Simulation summary

Within HSE06 ΔSCF on r2SCAN+rVV10 geometries, a surface Zn atom (bonded to H and 2 O; 0.3 Å above the adsorbate-free surface's top heavy atom) beside reacted SiH4 (split into SiH3 (on O) and H (on Zn)) on ZnO(10-10) (wurtzite, clean surface) (coverage 0.75 per nm²) (remark: its lab check passed, but had no case like this; other products may be lower) is found to have a core-level Zn 2p3/2 binding-energy shift (relative to the substrate's own line) of 0.48 eV.